Formula, Symmetry, System, Method, Remark, Result
tetragonal AlAu2Ti5, I4/mmm, "(100)-oriented surface, 4.0 Å film", r2SCAN, -, density of states within about 0.2 eV of the Fermi energy 1.419 states/eV per atom
hexagonal IrLuSn, P-62m, "(10-10)-oriented surface, 19.3 Å film", r2SCAN, -, specific surface energy 1.55 J m-2
tetragonal Ga3Mn2, P4/m, -, MACE-MPA-0 (machine-learned potential), -, G_VRH 41.37 GPa; VRH Young's modulus 107.7 GPa; elastic constant C11 133.8 GPa; elastic constant C12 57.18 GPa; elastic constant C13 73.89 GPa; elastic constant C33 136.8 GPa
monoclinic I5Na4Rb, C2/m, "(100)-oriented surface, 13.4 Å film", HSE06, -, specific surface energy 0.17 J m-2
Ca4Se3, R-3m, "(10-11) surface, 3.5 Å film", PBEsol, -, E_vac − E_F 2.95 eV
hexagonal HfInPd, P-62m, "(10-10)-oriented surface, 6.6 Å film", r2SCAN, -, density of states within about 0.2 eV of the Fermi energy 0.849 states/eV per atom
trigonal Pb6S2Se3Te, P-3m1, "neutral sulfur vacancy defect (Vac_S), 36-atom cell", HSE06, -, calculated maximum bandgap in the neighbourhood of the Fermi energy 0.499 eV; calculated HOMO-LUMO gap 0.499 eV
tetragonal Al2CuO4, I41/amd, "gold-for-copper substitution (Au_Cu), 1 in 4", r2SCAN, "doubtful: the run may have ended in a false, metastable or unconverged electronic or spin state", substitutional energy 3.53 eV
Sr2H3NO6, P-62m, "K substituting for Sr, 1 in 4", r2SCAN, -, substitutional energy 5.66 eV
Rb2VCl4Br2, I4/mmm, "(100) surface, 10.6 Å film", PBEsol, -, specific surface energy 0.10 J m-2
trigonal F2O6P2Te, P-3, "two-dimensional crystal, 1 layer", rev-vdW-DF2, -, ionization potential 7.78 eV
orthorhombic Ba5P4, Cmce, "cesium-for-barium substitution (Cs_Ba) (14-fold site), 1 in 20", MACE-MPA-0 (machine-learned potential), -, substitutional energy 1.15 eV